{"compound": "Ge3Si3N8", "space_group": "P-6", "method": "PBE+D3(BJ)", "calculated widest gap near the Fermi level [eV]": 3.388, "calculated gap between filled and empty levels [eV]": 3.388}